Crystal & Case & Functional & Transition-state Ru–C bond length for the bond being broken [angstrom] & Modulus of the imaginary harmonic frequency of the transition structure on a rigid slab [cm⁻¹] & q$_{Bader}$(ads) at the TS [e] & ΔZPE‡ (forward) [eV] \\
\hline
reaction Ru(dmbd)(CO)3* → Ru(dmbd)(CO)2* + CO* on Ru(10-15) precovered with 11.8 H per nm² & 1.69 nm² cell, dmbd: 2,3-dimethylbutadiene & rev-vdW-DF2 & 2.63 & 34 & -1.17 & 0.01 \\